Within r²SCAN+rVV10, BaCaMgTe3 in C2/m is found to have a volume of 34 Å³/atom.

Within r²SCAN+rVV10, LiZn3InS5 in I-4 is found to have a shear modulus of 27 GPa and a Young's modulus of 70 GPa.

Y6Zr3O13Cl2F2 in #166 was studied in r²SCAN+rVV10, where its net moment equals 0.0 μB/atom.

The (110) surface of Ti7Ir6Pt3N3 in #221 was studied in DFT-r2SCAN, where its work function equals 4.1 eV.

The (01-13) surface of LiAgGa2O4 in #164 was studied in DFT-r2SCAN, where its surface energy equals 1.0 J/m2.

Within r²SCAN+rVV10, the (0001) surface of Sr6Cd2As2Te5 in #166 is found to have a surface energy of 0.7 J/m2.

Within DFT-HSE06, YCu2ScTeSe3 in Pm is found to have a calculated band gap of 1.3 eV.

RaAgBiTe3 in Cmcm was studied in DFT-HSE06, where its calculated band gap equals 1.6 eV.

The (0001) surface of NaY2S3 in P-3m1 was studied in DFT-r2SCAN, where its surface energy equals 0.6 J/m2.

Ag14RhI3F12 in #12 was studied in DFT-r2SCAN (remark: the magnetic order is undecided), where its net moment equals 0.1 μB/atom.

Within DFT-r2SCAN, WRe4C3 in #187 is found to have a volume of 11 Å³/atom.

Within DFT-r2SCAN, LaCu5Sn in #62 is found to have an energy of the cheapest swap of two unlike atoms of 1.08 eV.

Mg3WN4 in #31 was studied in DFT-HSE06, where its calculated band gap equals 4.8 eV.

Nb2MoO3 in #123 was studied in DFT-PBEsol, where its energy of formation equals -1.9 eV/atom.

Within DFT-r2SCAN, the (001) surface of V5GaC2 in #71 is found to have a surface energy of 2.4 J/m2.

quartz-type GaPO4 was studied in DFT-HSE06, where its complexity factor of the electrons in HSE06 equals 1, its electron mass in HSE06, in the lightest direction equals 0.50 mₑ, its electron mass in HSE06, in the heaviest direction equals 0.52 mₑ, its least vertical distance from the electrons' band to the next, near its edge, in HSE06 equals 1.18 eV, its assured complexity factor of the electrons in HSE06 equals 1 and its assured density-of-states mass of the electrons in HSE06 equals 0.51 mₑ.

The (100) surface of Pb2GeO4 in #135 was studied in DFT-r2SCAN, where its surface energy equals 0.3 J/m2.

Ag15Cd4O20 in #83 was studied in DFT-r2SCAN, where its net moment equals 0.0 μB/atom.

Within DFT-r2SCAN, the (20-21) surface of Zr2ZnC in P63/mmc is found to have a surface energy of 1.6 J/m2.

Within r²SCAN+rVV10, Zr2C in P-3m1 is found to have a density of 6.20 g/cm³, an energy above competing phases of 72 meV/atom, a cohesive energy of 7.24 eV/atom and a states at Fermi level of 0.50 per eV per atom.

Sr3Nb2O8 in #166 was studied in r²SCAN+rVV10, where its energy of formation equals -3.2 eV/atom.

PbHg6Al8Te20 in I-4 was studied in r²SCAN+rVV10, where its volume equals 33 Å³/atom.

Within r²SCAN+rVV10, CdI2-type HfTe2 is found to have a barrier to sliding of 3.06 meV/Å² and a barrier to sliding, at the harder gap if there are two of 3.06 meV/Å².

Within DFT-HSE06, Ti8SnGe16O47 in #1 is found to have a calculated band gap of 2.7 eV.